- CsSnI2Br in Imma, ordered variant in C2/m: MACE-MPA-0 (machine-learned potential) average volume per atom 46.6 Å³/atom
- Sr2ScTaO6 in Amm2: PBEsol (remark: doubtful) effective mass of electrons 0.45 m0
- CdSnMgO3 in P4mm: PBE+D3(BJ) E_form -1.50 eV atom⁻¹
- CaF2 in Fm-3m: HSE06@PBE calculated electronic band gap 9.21 eV; vs experimental value: band gap = 12.0 eV (approximate value)
- Hf2CN in Pmmn, ε_biax = -1.6% in the (100) plane: PET-MAD-S 1.6 (machine-learned potential) strain energy per atom 9.514 meV per atom, average of the two in-plane principal stresses (tension taken as positive) -8.071 GPa
- Ca3SSe2 in P3m1: PET-MAD-S 1.6+D3(BJ) (machine-learned potential) E_form -2.35 eV atom⁻¹
- GeSi2O6 in C2, under uniaxial strain of +1% in the [001] direction: HSE06@PBE calculated electronic band gap 6.67 eV
- RuFe6 in C2/m: PBE density of states N(E) averaged over approximately EF ± 0.2 eV 0.931 states/eV per atom, spin polarization near EF 29.63 %, maximum local spin moment 2.405 μ_B
- Hf4Al2CN in P-3m1: PBE (remark: doubtful: it includes the strain energy of another functional's geometry) E_form -0.88 eV atom⁻¹
- Li8HfO6 in R-3, under uniaxial strain of +2% in the [0001] direction: MACE-MPA-0 (machine-learned potential) average volume per atom 9.2 Å³/atom
- stannite Cu2ZnGeSe4 in I-42m: vdW-DF2 (remark: doubtful: it includes the strain energy of another functional's geometry) E_form -0.24 eV atom⁻¹
- TiTaO4 in P-4m2: PBEsol magnetic moment per atom 0.15 Bohr magnetons per atom